{"formula": "clean C54-TiSi2(001)", "case": "surface Ti atom (bonded to H and 7 Si, and to C and Ga of the adsorbate; level with the adsorbate-free surface's top heavy atom) beside reacted GaMe3 (split into C2H6Ga (on Si and Ti) and CH3 (on Si and Ti)), at a coverage of 0.64/nm²", "xc": "RPBE ΔSCF on r2SCAN+rVV10 geometries", "remark": "its lab check passed, but had no case like this; the thin slab distorts; the surface is metastable, as it has a lower form; its calibration, in a metal, may not carry over; other products may be lower", "core-level Ti 2p3/2 binding energy (from the Fermi level, calibrated to one measured line) [eV]": 453.85}
{"formula": "TiN(111) covered by 2/3 ML O + 1/3 ML OH, both on the N sites that continue the bulk lattice", "case": "surface Ti atom (bonded to 3 O, and to 2 F of the adsorbate; 1.0 Å above the adsorbate-free surface's top heavy atom) beside reacted SF6 (split into F4S (with no bond to the surface) and 2 × F (on Ti)), at a coverage of 1.08/nm²", "xc": "RPBE ΔSCF on r2SCAN+rVV10 geometries", "remark": "its lab check passed, but had no case like this; an idealized termination; its calibration, in a metal, may not carry over; other products may be lower", "core-level Ti 2p3/2 binding energy (from the Fermi level, calibrated to one measured line) [eV]": 456.35}